According to HSE03+SOC, triclinic As1 Ge1 P1 Sn1 Zn1 (#1) (-2% isotropic strain within the (001) plane) (remark: doubtful: the gap is so narrow that the bands may be crossed or inverted) has a calculated min. direct gap of 0.530 eV.
At the RPA@r2SCAN level, tetragonal Al1 In1 Nb1 Zr1 (#99) shows a formation energy from the elements of -0.3 eV/atom.
According to HSE06, CsRbK2Ca4As4 (I4mm) has a formation energy from the elements of -0.9 eV/atom.
At the r2SCAN level, TlBr2I (P63/mmc) shows a harmonic average of the effective mass of holes over crystal directions of 1.781 m₀, a single-crystal elastic constant C11 of 9.65 GPa, a single-crystal elastic constant C12 of 8.33 GPa, a single-crystal elastic constant C13 of 12.77 GPa and a single-crystal elastic constant C33 of 25.23 GPa.
At the r2SCAN level, trigonal Ir1 O6 Rh1 Sr1 (#162) shows a near-Fermi-level density of states (DOS, window half-width ≈ 0.4 eV) of 0.640 states/eV per atom, a degree of spin polarisation around EF of 7.26 % and a largest local magnetic moment (spin contribution) of 0.508 μ_B.
At the PET-MAD-S 1.6 (machine-learned potential) level, orthorhombic As1 F5 Mg1 (#71) (remark: without LO-TO splitting) shows an ω_max(Γ) of 741 cm⁻¹.
At the r2SCAN level, cubic Al1 Li1 Nb1 Rh1 (#216) shows a calculated min. direct gap of 0.954 eV.
At the r2SCAN level, monoclinic Cd3 Hf4 Mg1 N8 (#5) shows a harmonic average of the effective mass of holes over crystal directions of 1.520 m₀.